Computed values

We ran r2SCAN+rVV10 on the reaction N-[C6H12BO2]* + MoO2Cl2 → N-MoOCl2(O[C6H12BO2])* at a full inhibitor layer of pinacolborane (bound by HBpin + H* → BC6H12O2* + H2; 1.7 per nm²) on amorphous Si3N4 film surface with NH2 and NH site densities of 4.3 and 4.3 nm⁻², respectively (supercell area of 1.16 nm²) (remark: one patch of a glass that a learned potential made; the slab has a lower form) and found that its net Bader charge of the reacting N atom at the TS is -1.60 e, its net Bader charge of the reacting B atom at the TS is 2.37 e, its net Bader charge of the reacting Mo atom at the TS is 2.51 e and its net Bader charge of the reacting O atom at the TS is -1.21 e.